First-principles data

- WCr2P3 in P-6m2, no. 187, Fe substitutional on Cr (FeCr), 1 in 8: DFT (PBEsol) density of states within about 0.4 eV of the Fermi energy 0.555 states/eV per atom, degree of spin polarisation around EF -1.04 %, maximum spin magnetic moment on a single atom 1.175 Bohr magnetons
- Sn in P6_3/mmc, no. 194: PW91 density of states within about 0.4 eV of the Fermi energy 0.094 states/eV per atom
- TiMo2RuN2 in Imm2, no. 44: DFT (PBEsol) density of states within about 0.4 eV of the Fermi energy 0.571 states/eV per atom
- TiNbO4 in P-421m: RPBE (remark: doubtful) density of states within about 0.4 eV of the Fermi energy 0.471 states/eV per atom, degree of spin polarisation around EF 48.72 %
- Ba2CoWO6 in Fm-3m: r2SCAN+rVV10 (remark: doubtful) density of states within about 0.4 eV of the Fermi energy 0.259 states/eV per atom, degree of spin polarisation around EF -99.92 %
- TiNbNi2Al4 in Pmm2, no. 25: DFT (PBE) density of states within about 0.4 eV of the Fermi energy 0.777 states/eV per atom
- Ba2TiNbO6 in P4/mmm, no. 123: r2SCAN meta-GGA density of states within about 0.4 eV of the Fermi energy 0.229 states/eV per atom
- ω-WB2, C substitutional on B (CB) (site 2 of 3), 12.5% C: SCAN density of states within about 0.4 eV of the Fermi energy 0.388 states/eV per atom